Simulation summary

When Al2Mg2O5 in No. 194 is calculated with HSE06, the electron band mass is 0.36 mₑ.

When KCoO2 in P63/mmc is calculated with HSE06, the electron band mass is 1.24 mₑ.

We ran GLLB-SC on cubic KO3Ta ((110)-plane biaxial strain: +2%, cell clamped out of plane) and found that its electron band mass is 0.54 mₑ. Experimentally, unstrained KO3Ta (perovskite, Pm-3m) has an electron mass of 0.8 m_e (density-of-states, Seebeck coefficient).

We ran LDA on As3Br2NaO4 in No. 38 and found that its electron band mass is 0.37 mₑ.